Simulation summary

Task: estimate the r²SCAN+SOC result for the (11-20) surface plane of AlBiS2 [R-3m, no. 166] (10.5 Å film).
Answer: electron affinity 4.7 eV

Q: What does DFT (r2SCAN) give for Co substituting for Ti in TiO2-II [Pbcn] (25% Co)?
A: The lattice constant a is 4.455 Å, the lattice constant b is 5.402 Å, the lattice constant c is 4.886 Å, the mean distance from the doped site to its 6 nearest neighbours is 1.875 Å and the change in volume per atom is -4.155 %.